DFT results

* Li4AgI5 [I-4]: a learned potential, harmonic, on a structure that the potential relaxed and DFT didn't lowest optical phonon at Γ (negative if imaginary) by a learned potential 37 cm⁻¹, highest phonon at Γ without the LO shift by a learned potential 326 cm⁻¹, lowest phonon among the waves that double the cell (negative if imaginary) by a learned potential 21 cm⁻¹, most imaginary phonon (negative, or 0 if there is none) by a learned potential 0 cm⁻¹, top of the phonon spectrum by a learned potential 340 cm⁻¹, mean phonon frequency by a learned potential 154 cm⁻¹
* MgBe2H6 [C2/c]: PET-MAD, harmonic (on a structure that the potential relaxed and DFT didn't) lowest optical phonon at Γ (negative if imaginary) by a learned potential 154 cm⁻¹, highest phonon at Γ without the LO shift by a learned potential 2036 cm⁻¹, lowest phonon among the waves that double the cell (negative if imaginary) by a learned potential 91 cm⁻¹, most imaginary phonon (negative, or 0 if there is none) by a learned potential 0 cm⁻¹, top of the phonon spectrum by a learned potential 2058 cm⁻¹, mean phonon frequency by a learned potential 892 cm⁻¹
* Pd4SbTe7 [P3m1]: PET-MAD, harmonic (on a structure that the potential relaxed and DFT didn't) lowest optical phonon at Γ (negative if imaginary) by a learned potential 71 cm⁻¹, highest phonon at Γ without the LO shift by a learned potential 184 cm⁻¹, lowest phonon among the waves that double the cell (negative if imaginary) by a learned potential 38 cm⁻¹, most imaginary phonon (negative, or 0 if there is none) by a learned potential 0 cm⁻¹, top of the phonon spectrum by a learned potential 184 cm⁻¹, mean phonon frequency by a learned potential 113 cm⁻¹
* AgBiS2 [C2]: PET-MAD, harmonic, on a structure that the potential relaxed and DFT didn't lowest optical phonon at Γ (negative if imaginary) by a learned potential 44 cm⁻¹, highest phonon at Γ without the LO shift by a learned potential 259 cm⁻¹, lowest phonon among the waves that double the cell (negative if imaginary) by a learned potential 26 cm⁻¹, most imaginary phonon (negative, or 0 if there is none) by a learned potential 0 cm⁻¹, top of the phonon spectrum by a learned potential 268 cm⁻¹, mean phonon frequency by a learned potential 131 cm⁻¹